monoclinic O2Zr, Cl-Nb pair (Cl_O–Nb_Zr), charge -1, spin 1/2, on the O site with 3 Zr at a mean 2.09 Å, about C1 symmetry, nucleus: Zr with 6 O at 2.03 to 2.26 Å and 1 Cl at 2.61 Å, 3.62 Å from the atom with the most spin
functional: HSE
remark: hardly checked against measurements for such a metal; the isotropic part is numerically unsure by about 3 MHz; the isotropic part lacks core polarization
principal ⁹¹Zr hyperfine value (smallest in size): -10.3 MHz
principal ⁹¹Zr hyperfine value (middle in size): -10.6 MHz
principal ⁹¹Zr hyperfine value (largest in size): -13.0 MHz

HfO4Zr [Pc], C-Y pair (C_O–Y_Hf), polar orthorhombic phase, Hf and Zr in alternate (001) planes, charge 0, spin 1/2, on the O site with 2 Hf and 2 Zr at a mean 2.19 Å, about C1 symmetry, nucleus: Zr with 7 O at 1.99 to 2.28 Å, 4.54 Å from the atom with the most spin
functional: HSE
remark: this charge is never the stable one; the isotropic part is numerically unsure by about 3 MHz; the isotropic part lacks core polarization
principal ⁹¹Zr hyperfine value (smallest in size): -4.71 MHz
principal ⁹¹Zr hyperfine value (middle in size): -4.90 MHz
principal ⁹¹Zr hyperfine value (largest in size): -7.66 MHz